revTPSS predicts that manganese tetraboride in P2₁/c has a formation energy of -0.3 eV per atom. HSE06 predicts that AgScW₂O₈ in C2/m has a calculated least direct gap of 4.25 eV, a calculated band gap with spin-orbit coupling of 4.16 eV, a density of 7.55 g/cm³ and an energy above competing phases of 56 meV/atom.